First-principles data

ZrTi₂Pt₉ (P4/mmm, no. 123), neutral missing Pt atom (site 4 of 4), simulation box of 24 atoms; LAK (remark: doubtful: the average over energy may be far from the value at the Fermi level itself, and can even change the other way); density of electronic states g(E) within roughly 0.4 eV on either side of the Fermi level: 0.487 states/eV per atom
BaPd₆Ge₄ (P6̄m2, no. 187); r2SCAN+SOC; density of electronic states g(E) within roughly 0.4 eV on either side of the Fermi level: 0.412 states/eV per atom
La₈Bi₃Te₄Se (R3̄m, no. 166), Sb dopant on a Bi site, 1-in-6 replacement; r2SCAN; density of electronic states g(E) within roughly 0.4 eV on either side of the Fermi level: 0.547 states/eV per atom
Nb₂MoVS₈ (P6̄m2, no. 187); LDA; density of electronic states g(E) within roughly 0.4 eV on either side of the Fermi level: 0.564 states/eV per atom; largest on-site spin moment: 0.000 μ_B; spin polarisation near the Fermi level: -5.68 %